Computed values

At the PET-MAD-S 1.6 (machine-learned potential) level, Cd substituting for Al (site 2 of 2) in La12AgAl3 (space group P4/mmm) (1 in 6) shows a substitution energy of 0.04 eV. According to GAM, Sc on the Ga site in cubic spinel zinc gallate (1 out of 8) has a substitution energy of -2.95 eV. According to DFT (PBEsol), Au substituting for Ag (site 2 of 2) in Ag2CuPTe4 (space group I-4) (1 in 8) has a substitution energy of 0.12 eV. According to PET-OMat-S (machine-learned potential), Bi on the Pb site in La2 O6 Pb1 Ti1 (space group R3) (1 out of 4) has a substitution energy of 0.59 eV. According to DFT (r2SCAN), As on the Ge site (site 3 of 5) in Ge5 Si8 Sn1 (space group Imm2) (1 out of 10) (remark: doubtful) has a substitution energy of 0.60 eV. According to MACE-MPA-0 (machine-learned potential), Ge substituting for C (next to 6 Ti) in Ta2Ti3C5 (space group R-3m) (1 in 20) has a substitution energy of 2.97 eV. According to PET-OMat-S (machine-learned potential), Fe on the Ga site (next to 4 N) in ordered Ga₂.₅Al₀.₅N₂P (space group R3) (1 out of 10) has a substitution energy of 1.72 eV. At the WC level, Cd on the Hg site in ordered Mg₀.₅Hg₀.₅SiP₂ (space group I4̄) (1 out of 5) (remark: doubtful: it includes the strain energy of another functional's geometry) shows a substitution energy of 0.07 eV. At the PET-OMat-S (machine-learned potential) level, Al substituting for Pt in PtPd4InGe (space group P4/mmm) (1 in 4) shows a substitution energy of -0.50 eV. According to hybrid DFT (HSE06), V substituting for Ta (site 1 of 2) in Ta2WMoS8 (space group P3m1) (1 in 6) (remark: doubtful: it includes the strain energy of another functional's geometry) has a substitution energy of -0.34 eV. At the MACE-MPA-0 (machine-learned potential) level, N substituting for C (next to 4 Ta and 2 W) in Ta5WC6 (space group C2/m) (1 in 18) shows a substitution energy of -0.94 eV. According to DFT (r2SCAN), P on the Se site in Cu1 S2 Se1 Y4 (space group P2/m) (1 out of 4) has a substitution energy of 0.36 eV. According to vdW-DF3-opt2, Pt on the Pb site in pyrite-type lead dioxide (space group Pa3̄) (1 out of 8) (remark: doubtful: it includes the strain energy of another functional's geometry) has a substitution energy of 1.06 eV. At the DFT-LDA level, In on the Ga site in Al2 Ga1 P2 Sb1 (space group I4̄m2) (1 out of 5) (remark: doubtful: it includes the strain energy of another functional's geometry) shows a substitution energy of 0.20 eV. At the DFT (PBEsol) level, Al on the Ge site in Ge2 O1 Sc4 (space group I4/mmm) (1 out of 10) shows a substitution energy of 1.37 eV. At the HSE06+D3(BJ) level, P on the As site (site 1 of 3) in As3 S6 Sc1 (space group P2₁/m) (1 out of 12) (remark: doubtful: it includes the strain energy of another functional's geometry) shows a substitution energy of 0.10 eV.